DFT results

With r2SCAN+D3(BJ), we obtain for ScSi$_{2}$ (P2$_{1}$/m) a density of states within about 0.4 eV of the Fermi level of 0.368 states/eV per atom. Calculations on ZrScPd$_{4}$Zn$_{6}$ (I4mm) with vdW-DF-C09 yield a density of states within about 0.4 eV of the Fermi level of 0.546 states/eV per atom.